With DFT-PBEsol, we obtain for a (100) slab of ZrSiTe (zirconium silicon telluride) (space group P4/nmm) (t_film = 14.9 Å) a specific surface energy of 1.55 J/m2.

With DFT-PBEsol, we obtain for a neutral Si vacancy in IrSi (space group P213) (32-atom cell, Ir-rich) (remark: doubtful) a formation energy of 1.18 eV.

Calculations on MgCdZnO3 (space group Cm) with SevenNet-l3i5+D3(BJ) (machine-learned potential) yield a formation energy of -1.69 eV per atom.

With MACE-MPA-0 (machine-learned potential), we obtain for a (100) slab of HInO2 (space group Pmn2_1) (t_film = 4.9 Å) a specific surface energy of 1.29 J/m2.

Calculations on a P-on-Ge substitution (P_Ge) (10-fold site) in magnesium gold titanium germanide (MgAu2TiGe2) (space group R3m) (1/8 substitution) with mBJ yield a calculated highest occupied to lowest unoccupied eigenvalue gap of 0.000 eV.

With DFT-PBE, we obtain for a N-on-O substitution (N_O) in HfO2 (hafnium oxide) (space group P4_2/nmc) (12.5% N-doped, under +1% (001) epitaxial strain) a lattice constant c of 5.377 Å, a ⟨d⟩ from the doped site to its 2 NNs of 2.143 Å and a per-atom volume change ΔV/V0 of 3.144 %.

With DFT-r2SCAN, we obtain for the (001) surface of TiIrSi2 (space group P21/m) (12.0 Å film) a vacuum work function of 5.00 eV.

With LAK, we obtain for a neutral Si vacancy (V_Si) (site 1 of 4) in ordered Sn0.0625Ge0.0625Si0.875 (space group P-4m2) (supercell of 32 atoms) (remark: doubtful: the moment doesn't fit the electron count, so bands are partly filled on this k-mesh) a net spin magnetisation per cell of 0.777 μB and a maximum local spin moment of 0.232 μB.

Calculations on a neutral Si-on-Ge antisite (Si_Ge) (site 2 of 5) in ordered Si0.5Ge2.5N4 (space group Pm) (supercell of 28 atoms) with DFT (LDA) yield a calculated maximum bandgap in the neighbourhood of the Fermi energy of 2.700 eV and a calculated highest occupied to lowest unoccupied eigenvalue gap of 2.700 eV.

Calculations on a (100) slab of Ge2Si (space group C2/m) (slab thickness 11.9 Å, H-passivated) with HSE06@PBE yield an ionization energy of 4.67 eV.

Calculations on the (0001) surface of K3P (space group P63/mmc) (19.4 Å film) with DFT (LDA) yield an ionization energy of 2.29 eV.

With DFT-PBE, we obtain for the Ag-Pd compound Ag3Pd (space group Pm-3m) a bulk modulus K of 107 GPa.

Calculations on a Bi-on-S substitution (Bi_S) in NaLuS2 (sodium lutetium sulfide) (space group R-3m) (1/14 substitution) with DFT-r2SCAN yield a cell parameter a of 3.917 Å, a lattice constant c of 20.22 Å, a ⟨d⟩ from the doped site to its 6 NNs of 3.010 Å and a per-atom volume change ΔV/V0 of 3.713 %.

With DFT-PBE, we obtain for Pt3PdGeSi3 (space group Pm) a formation energy of -0.60 eV per atom.

Calculations on BiSb3Te6 (space group Pm) with PBE+D3(BJ) yield a volume per atom of 32.1 A^3/atom.

Calculations on vanadium niobium sulfide (VNbS4) (space group Cmmm) with DFT-PBE yield an electronic DOS in a window of about ±0.4 eV centered on the Fermi energy of 0.657 states/eV per atom.

Calculations on a (101) slab of europium cobalt arsenide (EuCo2As2) (space group I4/mmm) (t_film = 11.1 Å) with DFT-PBEsol yield a specific surface energy of 1.28 J/m2.

With r2SCAN+rVV10, we obtain for a Sb-on-S substitution (Sb_S) in ordered PtS0.5Se1.5 (space group P3m1) (1/4 substitution) (remark: doubtful: it includes the strain energy of another functional's geometry) an energy of substitution of 0.05 eV.

With SevenNet-l3i5 (machine-learned potential), we obtain for titanium molybdenum nitride (TiMoN) (space group Imma) a formation energy of -0.91 eV per atom.

Calculations on Fe2B (diiron boride) (space group I4/mcm) with DFT-PBEsol yield a total magnetic moment per atom of 1.09 Bohr magnetons per atom. Experimentally, it has a saturation moment per atom of 1.27 μB (extrapolated to 0 K).

With vdW-DF-C09, we obtain for a C-on-N substitution (C_N) in a sheet of BN (boron nitride) (1/16 substitution) a net spin magnetisation per cell of 1 μB and a maximum local spin moment of 0.446 μB.

Calculations on a (100) slab of titanium nickel germanide (TiNiGe2) (space group Pmn2_1) (t_film = 5.8 Å) with MACE-MPA-0 (machine-learned potential) yield a specific surface energy of 1.21 J/m2.

Calculations on a Sc-on-Ti substitution (Sc_Ti) in 1T-titanium disulfide (space group P-3m1) (11.1% Sc-doped, under +3% (0001) epitaxial strain) with r2SCAN+rVV10 yield an electronic DOS in a window of about ±0.4 eV centered on the Fermi energy of 0.135 states/eV per atom.

Calculations on In2AlAs2Sb (space group Imm2) with PET-OMAD-S+D3(BJ) (machine-learned potential) yield a formation energy of -0.11 eV per atom.